Simulation summary

Ru$_{2}$Hf$_{4}$BN (P$\bar{3}$m1), on the lattice of Hf4Mo2BN
functional: PBEsol
calculated energy band gap: 0.00 eV

ZnMgPI (P3m1)
functional: PBEsol
elastic constant C$_{13}$: 10.90 GPa
elastic constant C$_{33}$: 42.22 GPa
elastic constant C$_{44}$: 6.48 GPa
polycrystalline Poisson's ratio ν (Hill average): 0.337
longitudinal sound speed in the polycrystalline material: 3.519 km s⁻¹
aggregate shear-wave velocity V$_{S}$: 1.744 km s⁻¹

GeSi$_{5}$ (P3m1)
functional: LDA
incompressibility: 93 GPa

Al$_{3}$Mo$_{4}$Sc$_{2}$C$_{3}$ (Cmcm), -1.6% biaxial strain in the (001) plane
functional: PBE
density of states within about 0.4 eV of the Fermi energy: 0.558 states/eV per atom
E$_{strained}$ − E$_{unstrained}$: 7.307 meV atom⁻¹
mean in-plane normal stress in the tension-positive convention: -5.033 GPa

fergusonite YNbO4 (C2/c), +0.75% uniaxial strain along [001]
functional: PBEsol
remark: without LO-TO splitting
top zone-centre optical mode: 795 cm-1
measured: unstrained YNbO4 (M fergusonite (monoclinic), C2/c): highest zone-centre phonon 815 cm⁻¹ (powder, Raman-active modes only, Raman spectroscopy)

LaYPt4Si4 (Cmmm), +0.5% uniaxial strain along [100]
functional: PBEsol
density of states within about 0.2 eV of the Fermi energy: 0.355 states/eV per atom
E$_{strained}$ − E$_{unstrained}$: 0.038 meV atom⁻¹
uniaxial stress σ (positive in tension): 0.340 GPa

SnSi6C7 (R3m)
functional: PBEsol
lattice parameter a: 3.148 Å
c-axis lattice parameter: 54.31 Å
D$_{calc}$: 3.968 g/cm³
mean NN distance: 1.897 Å
shortest bond length from C to its first coordination sphere: 1.843 Å
first-shell C bond distance (max.): 2.043 Å

Sc$_{2}$O$_{3}$ (R$\bar{3}$c), +2% uniaxial strain along [0001], other dimensions held
functional: CHGNet 0.3.0 (machine-learned potential)
E$_{strained}$ − E$_{unstrained}$: 3.015 meV atom⁻¹
uniaxial stress σ (positive in tension): 4.070 GPa

ordered GaTe$_{0.25}$Se$_{0.5}$S$_{0.25}$ (P3m1)
functional: PET-MAD-S 1.6+D3(BJ) (machine-learned potential)
ΔH$_{f}$: -0.63 eV per atom

Mg$_{2}$SiO$_{4}$ (P$\bar{3}$m1), started as P-3m1
functional: rigid-ion Morse (force field)
energy per atom referenced to the Pnma structure: 65.60 meV atom⁻¹

AlAg (P$\bar{6}$m2)
functional: PBE
density of states within about 0.2 eV of the Fermi energy: 0.247 states/eV per atom
Fermi-surface average of v$_{F}$: 10.23 10⁵ m/s

ordered InP$_{0.25}$As$_{0.5}$Sb$_{0.25}$ (Aem2)
functional: PET-OMat-S+D3(BJ) (machine-learned potential)
volume per atom: 29.3 A^3/atom